DFT results

## bare wurtzite ZnO(10-10), Zr atom (in C9H17N2Zr; bonded to 2 N and 5 C, and to 2 O of the surface) of the adsorbed product of the step ZrCp(NMe2)3 → Zr(C5H5)(NMe2)2* + NMe2*, coverage 0.75 per nm²
r²SCAN+rVV10 results
remark: the product may have lower forms
zirconium–nitrogen bond length: 2.30 Å
shortest Zr–C bond: 2.54 Å
longest Zr–C bond length: 2.56 Å
r(Zr_ads–O_surf): 2.09 Å
perpendicular height above the outermost heavy atom of the adsorbate-free substrate: 1.6 Å